Ta3Ni (No. 221), on the lattice of Mo3Ni by DFT-PBEsol -> density of states within about 0.2 eV of the Fermi level 1.056 states/eV per atom, mean Fermi velocity 4.102 10⁵ m/s, largest spin moment on one atom 0.000 μB